First-principles data

rev-vdW-DF2 run on uncoated rutile-phase GeO₂(110), ordered monolayer of the phosphonic acid C12H27O3P (R-PO(OH)2 → RPO3H* + H*, R = dodecyl, H* on a surface anion) (remark: this kind of calculation missed its lab check; sensitive to the slab's thickness; at one density or more, not every molecule is bonded to the surface; at one density or more, a proton has passed between the heads, so the equation gives their average form) finished: packing density with the lowest energy per molecule (out of 2.8, 3.74 and 4.2) = 2.80 molecules/nm²